Calculated properties

| Compound | Symmetry | Case | Functional | Result |
|---|---|---|---|---|
| monoclinic Pt2SnHfSe8 | P2/m | uniaxial [100] strain of +1.2% | N12-SX | calculated band gap 0.93 eV |
| orthorhombic TiZnO3 | Cmc21 | - | GGA-PBEsol | volume per atom 10.5 Å³/atom |